First-principles data

When the Ti$_2$CN(10$\bar{1}$0) surface (space group No. 166) (thickness t = 5.2 Å) is calculated with r2SCAN, the WF is 4.04 eV.
We ran PBE on the TaW$_2$MoN$_4$(11$\bar{2}$0) surface (space group No. 156) (thickness t = 4.3 Å) and found that its surface formation energy is 2.40 J m⁻².
We ran r2SCAN+D3(BJ) on an ultrathin sheet of ordered InTe₀.₂₅Se₀.₂₅S₀.₅ (space group Pm) (1L nanosheet) and found that its ΔE$_f$ is -0.58 eV per atom.
When an indium dopant on a silicon site (site 2 of 2) in ordered Si$_{0.5}$Ge$_{0.5}$ (space group No. 186) (site fraction 1/16) is calculated with PBEsol, the calculated energy gap between occupied and unoccupied states is 0.000 eV.
We ran PBE on the (110) surface of YScN2 (space group P4/mmm) (11.8 Å film) and found that its mean distance to the closest neighbouring atom is 2.279 Å, its film thickness (nucleus to nucleus) is 9.548 Å and its minimum distance between any two atoms is 2.157 Å.
We ran PET-OMAD-S (machine-learned potential) on ordered MgS$_{0.5}$Se$_{0.5}$ (space group No. 166) and found that its atomic volume is 18.8 Å³ per atom.
We ran PBE on the NaLaGa$_8$(010) surface (space group No. 12) (thickness t = 4.4 Å) and found that its electronic DOS in a window of about ±0.2 eV centered on the Fermi energy is 0.581 states/eV per atom.
We ran PBE on Ni$_3$N (space group No. 182) and found that its lattice parameter along the a axis is 4.612 Å, its unit-cell parameter c is 4.299 Å, its ρ$_{calc}$ is 7.969 g/cm³, its mean distance to the closest neighbouring atom is 1.882 Å and its minimum distance between any two atoms is 1.882 Å. Experiment gives it a = 4.63, c = 4.31 Å. Experiment gives Ni3N (hexagonal, P6322) a density of 7.66 g/cm³.
When the (100) surface of SiSn (space group Imm2) (8.4 Å film, hydrogen-capped) is calculated with HSE06, the calculated energy band gap is 1.73 eV.
We ran optB88-vdW on a (001)-oriented film of TaC (t ≈ 11 Å, outermost Ta atoms replaced with Hf) and found that its WF is 3.36 eV.
We ran LDA on the ilmenite-type ZnGeO$_3$(11$\bar{2}$0) surface (thickness t = 7.6 Å) and found that its ionization energy is 7.50 eV.
When Cs$_2$GeF$_6$ (space group No. 164) is calculated with PBEsol, the highest zone-center phonon frequency of the computed cell is 568.8 cm^-1.